First-principles data

compound & symmetry & functional & result \\
\hline
Li2BaZrS4 & I-42m & r2SCAN shifted to the HSE06 gap & lowest photon energy with direct absorption coefficient α_dir ≥ 1 μm⁻¹ 3.92 eV; calculated absorption onset energy minus bandgap 0.30 eV; lowest photon energy with direct absorption coefficient α_dir ≥ 10 μm⁻¹ 4.18 eV; direct absorption coefficient at 589 nm 0.00 per μm; maximum theoretical PV efficiency for a 0.5-micrometer-thick absorber (direct absorption only) 0.1 % \\
Hf2MnAl3 & P63/mmc, hexagonal & r2SCAN & size of the Mn NMR quadrupolar coupling C_Q 7.14 MHz; highest zero-field quadrupole resonance frequency of the Mn nuclei 1.90 MHz; EFG V_zz (Al) -1.34 ×10²¹ V/m²; asymmetry parameter η of the Al EFG tensor 0.04; size of the Al NMR quadrupolar coupling C_Q 4.75 MHz; highest zero-field quadrupole resonance frequency of the Al nuclei 1.42 MHz \\
CmP5 & P21/m, monoclinic & r2SCAN & d_NN(P–P) 2.16 Å; Cm–P nearest-neighbor distance 2.99 Å \\
LuPtGe & Pnma, orthorhombic & r2SCAN & total DOS at the Fermi energy calculated with SOC 0.34 per eV per atom \\
Ba8Au5Ge & I-4 & r2SCAN & average QTAIM charge of Ba 1.16 e; average QTAIM charge of Au -1.45 e; average QTAIM charge of Ge -1.97 e \\
V4Cr3Ru & Pmmm & r2SCAN & bulk modulus B 158 GPa \\
Eu2Cu6P5 & I4/mmm & r2SCAN & optical reflectivity R at 450 nm 43 %; optical reflectivity R at 550 nm 42 %; optical reflectivity R at 633 nm 38 %; optical reflectivity R at 650 nm 37 % \\
ScMgMo & P4/nmm, tetragonal & r2SCAN & unscreened Drude ħω_p 3.98 eV; minimum unscreened plasma energy over polarizations 2.75 eV; lowest-energy plasmon 11.13 eV; LSPR quality factor −ε′/ε″ (λ = 633 nm) 0.22; α_s (opaque sample) 37 %; visible light transmission (VLT) through a 10 nm film 20 % \\
RhPtSb2 & P-3m1 & r2SCAN & nearest-neighbour Rh–Sb distance 2.70 Å; nearest-neighbour Pt–Sb distance 2.76 Å \\
RaMnSbF & P4/nmm, tetragonal & r2SCAN+rVV10 & maximum sphere-projected spin moment 4.20 μB \\
NbGe2 & Fddd, orthorhombic & r2SCAN & real relative permittivity (n² − k²) at 633 nm 9.9; imaginary part of the dielectric constant at a wavelength of 633 nm 29 \\
Hf5Co6Zn & Immm & r2SCAN & cell volume per atom 15.1 Å³ per atom \\